Formula  Space group  Case  Method  Remark  E_surf [J m⁻²]
Sc₂S  P4/nmm, no. 129  (101) slab, thickness t = 10.1 Å  hybrid DFT (HSE06)  doubtful: it includes the strain energy of another functional's geometry  1.32